Simulation summary

Compound, Symmetry, System, Functional, Remark, Result
baddeleyite (zirconium(IV) oxide), -, "H–Sc complex (Hᵢ–Sc_Zr), charge -1, spin 1/2, about C1 symmetry, nucleus: Zr with 7 O at 2.13 to 2.26 Å, with the most spin", r²SCAN on HSE06 geometries, "hardly checked against measurements for such a metal; this charge is never the stable one; much of the isotropic part may be the PAW potential's error; the isotropic part is numerically unsure by about 3 MHz; the orbital term is left out, and may be large; the isotropic part lacks core polarization; in a test radical the isotropic part was over 25% off the all-electron value", a_iso(⁹¹Zr) 59.9 MHz
P substituting for In near the interface of Al₂O₃ with In-terminated InP(001), -, "0.4 Å into the InP from interface 1, the upper cation-terminated (001) face of InP against Al2O3, at a site bonded to 3 O + 2 P, Fermi level at the VBM of InP, against black P and tetragonal In", r2SCAN meta-GGA, one site in one model; not checked against measurements, defect formation energy in charge state +1 1.78 eV; defect formation energy in charge state -1 3.71 eV; defect formation energy in charge state -2 4.96 eV
Co(CH3C(O)CC(CH3)O)(acac)2 adsorbed on Co/Si-terminated CoSi2(110), -, acac: acetylacetonate, RPBE//rev-vdW-DF2, "the same calculation in rev-vdW-DF2 missed its lab check; some starts fell apart, so it may be short-lived", "E_form using solid Co and CH₄, H₂O and H₂ gases as references 19.99 eV"
amorphous In-Ga-Zn oxide (In:Ga:Zn = 3:2:1), -, "O atom (bonded to 2 In, 1 Ga and 1 Zn; 2.64 Å from the defect) at an O vacancy (charge +2; the missing O was bonded to 1 In and 2 Ga; nearest metals In at 2.3 Å, Ga at 2.3 Å, Ga at 2.4 Å, In at 2.9 Å and In at 3.4 Å)", LAK on r²SCAN geometries, such values missed their lab check; a learned potential made the glass; includes a lasting rearrangement of the glass, ¹⁷O quadrupolar coupling constant C_Q -3.16 MHz
"MgCp2 adsorbed on chlorinated rutile TiO2(110), with 2.6 terminal Cl and 2.6 bridging Cl per nm²", -, "adsorbed without dissociation, 0.87/nm²", r²SCAN+rVV10, -, "adsorbate charge state from Bader charge analysis (net charge, electron gain negative) 0.14 e; adsorption-induced change in vacuum level, ΔE_vac -0.68 eV"
monoclinic hafnium(IV) oxide, #14, "Zr–F complex (Zr_Hf–F_O), charge +1, on the O site with 3 Hf at 2.04 to 2.14 Å, atom: F with 2 Hf at 2.15 to 2.18 Å, 1 Zr at 2.30 Å and 6 O at 2.50 to 2.78 Å, part of the defect", r²SCAN ΔSCF, "such values missed their lab check, which had only other elements", "ΔEB(F 1s) relative to F_O (q = +1) -0.04 eV; initial-state component of the F 1s XPS chemical shift, referenced to fluorine substituting for oxygen in the +1 charge state -0.03 eV; final-state contribution to the F 1s core-level shift relative to F on the O site in charge state +1 -0.01 eV"
hydroxylated wurtzite ZnO(0001) (5.6 bridging OH nm⁻²), -, "reaction O-In(acac)2* + H2O → O-In(OH)(acac)* + Hacac (co-reactant's ligand exchange; following O-H* + In(acac)3 → O-In(acac)2* + Hacac; the grafted In is bonded to one O and one OH of the surface), 1.08 nm² slab cell", r²SCAN+rVV10, this method missed its lab check on barriers; a lower path may exist; the polar slab has an unscreened field, "Ea from an intermediate 1.03 eV; transition-state energy relative to the separated reactants -0.18 eV; reverse barrier height with respect to an intermediate 0.96 eV; overall reaction barrier, maximum energy rise from any state to a subsequent state, including product desorption 2.06 eV"
hexagonal La2O3, P-3m1, "Cr on La's site, charge -1, spin 2, about C1 symmetry, nucleus: O with 1 Cr at 2.11 Å and 5 La at 2.67 to 2.97 Å, 2.11 Å from the atom with the most spin", HSE06 hybrid DFT, -, local p-channel spin population (PAW-sphere projection) -0.006 electrons
3C-carborundum, -, "Fe substitutional on Si, 3C polytype, charge +1, spin 1/2, about D2d symmetry, nucleus: Si with 4 C at 1.88 to 1.89 Å, 5.34 Å from the atom with the most spin, mean of 4 alike", DD-PBE0 on HSE06 geometries, the ground state is unsure; may be spin-contaminated; the isotropic part lacks core polarization, isotropic ²⁹Si hyperfine parameter A_iso -1.16 MHz; axial spin-dipolar term b of the ²⁹Si A-tensor (A∥ = a_iso + 2b) -0.11 MHz
clean MgO(100), -, "F atom (bonded to B, and to Mg of the surface; one of 2 alike) of intact adsorbed BF3, θ = 0.71 nm⁻²", PBEsol ΔSCF on r²SCAN+rVV10 geometries, "its lab check passed, but had no case like this", "F 1s binding energy (referenced to the vacuum level of the adsorbate-free surface, calibrated to one measured line) 691.00 eV"
antipolar orthorhombic Pbca Hf₀.₅Zr₀.₅O₂ with a beryllium cation fraction of 3.12% and a compensating oxygen-vacancy concentration of 1.56% of O sites, -, "polar-phase (111) in-plane lattice, ε∥ = +2%, this phase in its lowest-energy epitaxial orientation, single quasirandom Zr₁₆Hf₁₅BeO₆₃ supercell", r²SCAN+rVV10, not checked against measurements, "pseudocubic lattice parameter, shortest axis 5.067 Å; intermediate pseudocubic lattice parameter 5.117 Å; long-axis lattice parameter of the pseudocubic cell 5.295 Å"
"MoO₂Cl₂ on the Si(100)-(2×1):Br surface, one Br on every dimer atom", -, "adsorbed without dissociation, 0.85/nm²", r²SCAN+rVV10, "at best metastable, as a reacted form is lower in r2SCAN+rVV10", "E_def(surface) 0.00 eV; distortion energy of the adsorbate, E_dist,ads 0.00 eV; E_int between the deformed adsorbate and surface -0.34 eV; change in nonlocal dispersion energy on adsorption -0.23 eV; adsorption-induced change in zero-point energy 0.01 eV; highest harmonic wavenumber of the adsorbate 1032 cm-1"
zinc-blende boron nitride, -, "Mg–Be complex (Mg_B–Be_B), charge -1, spin 1/2, about Cs symmetry, nucleus: Mg with 4 N at 1.82 to 1.85 Å, part of the defect, 1.85 Å from the atom with the most spin", r²SCAN on HSE06 geometries, -, CQ(²⁵Mg) 12.0 MHz; atomic spin population (Voronoi partitioning) 0.030 electrons
"Si₀.₅Ge₀.₅(100)-(2×1) with one H on each dimer atom, then O added at 1.6 per nm²", -, "recoil ejection of SiH from the surface, outward normal recoil direction for the entire SiH unit, held by 2 Si-Ge and 1 Si-O bonds to the surface, Si 1.36 Å below the uppermost atom, 1.22 nm² slab at 0 K", PBEsol on r²SCAN geometries, not checked against measurements, energy to remove a neutral SiH fragment to infinity without any relaxation 7.97 eV
the first transition state in the aqueous cleavage of the Si-N bond of SiF3-NHSiH3 (a cluster model of silicon nitride) by OH⁻, -, "no further explicit waters, etchant at 1 mol/L, associative path; at this point: Si-O forms and H transfer", B3LYP-D4/C-PCM, -, "Si–N distance to the leaving group 1.659 Å; modulus of the imaginary frequency ωi 130 cm-1; r(Si–O, forming) 2.827 Å; angle θ between the incipient bond and the bond to the leaving group (LG) 66 deg"
the transition state in the aqueous oxidation of the Ge-Ge bond of GeH2(GeH3)-GeH3 (a cluster model of germanium) by Br2, -, "3 further explicit waters, etchant at 1 mol/L, one-step oxidation; at this point: 2 Ge-Br bonds form, Ge-Ge breaks and Br-Br breaks", ωB97M-V/SMD//B3LYP-D4, -, Ge-Ge Wiberg bond order (bond to the leaving group) 0.58; IAO partial charge of the central Ge 0.19 e; IAO charge on the leaving Ge 0.39 e; Ge-Br Wiberg bond order (forming bond) 0.34
"Ge(100)-2×1 surface saturated with H–Ge–Ge–OH dimers, all oriented the same way within a row", -, "O atom (in O2; bonded to O, and to Ge of the surface; one of 2 alike) of reacted O3 (split into O (on Ge) and O2 (on Ge)), θ = 0.78 nm⁻²", r²SCAN on r²SCAN+rVV10 geometries, "other products may be lower; less sure, as electrons probably drifted into a level that the hole pulls down", "Bader atomic charge q(O) in the core-hole final state, hole charge counted -0.40 e; core-hole-induced increase in the adsorbate's Bader electron count (overestimates CT) 0.58"
precursor complex in the gas-phase ligand metathesis of RuF₅ with TiCl₄ giving RuClF₄ and TiCl₃F, -, on the quartet potential energy surface, PW6B95-D3(BJ)//ωB97X-D3(BJ), not checked against measurements, "H_rel (298 K, separated reactants as zero) -13.2 kJ mol⁻¹"
reaction SiH3CH3* → CH3* + SiH3* on Si-terminated MnP-type RhSi(011) (axes b < a < c) precovered with 8.8 Cl per nm², -, simulation cell of 1.58 nm² in the surface plane, r²SCAN+rVV10//rev-vdW-DF2, the same calculation in rev-vdW-DF2 missed its lab check on clean surfaces' barriers; the saddle has no imaginary mode on a rigid slab, reverse reaction barrier with respect to separately adsorbed products 1.30 eV; apparent activation energy relative to the gas-phase reactant 0.45 eV
the reaction CH3CH(CH3)OH* → CH3C(CH3)OH* + H* on Ru(0001) precovered with 1.3 PhEt per nm², -, "1.59 nm² cell, PhEt: ethylbenzene", harmonic transition-state theory on optB88-vdW//rev-vdW-DF2, "the same calculation in rev-vdW-DF2 missed its lab check on clean surfaces' barriers; any barrier to entering the layer is left out; may be too fast, as any rise to the separated fragments isn't counted", "log10 of the reactive uptake coefficient at 300 °C, excluding site blocking by the layer -3.2"
Rh(hfac)(CO)2 adsorbed on Rh(111) precovered with 5.7 CO per nm², -, "1.57 nm² cell, hfac: hexafluoroacetylacetonate", rev-vdW-DF2, -, longest C–F bond in the adsorbed species 1.36 Å
hafnium zirconate, #7, "Sb substitutional on Hf, total magnetic moment 0 μB for q = +1 and 1 μB for q = 0", r2SCAN meta-GGA, one charge is never the lowest (negative U); the host also self-traps holes; such values missed their lab check, 0 K emission peak width (FWHM) for capture of a VBM hole by the 0 charge state 0.55 eV
Zn-on-Hf substitutional defect near the amorphous HfO₂/amorphous In₃GaZn₂O₈ heterointerface, -, "5.4 Å from interface 1 in a-HfO₂, coordinated by 6 O", TASK, one site in one model; shallow levels aren't counted, stable charge state at the a-In₃GaZn₂O₈ VBM 0.00 e; stable defect charge for the Fermi level at the bottom of the conduction band of amorphous In₃GaZn₂O₈ -2 e
a-InGaO (In:Ga = 3:1), -, "O atom (neighbours In at 2.12 Å (which has 5 O), In at 2.15 Å (5 O), In at 2.21 Å (5 O), In at 2.58 Å (7 O)), non-defective cell, melt-quench realization 5", r2SCAN meta-GGA, not checked against measurements; a learned potential made the glass, initial-state ΔBE(O 1s) vs. the O mean in the defect-free film -0.40 eV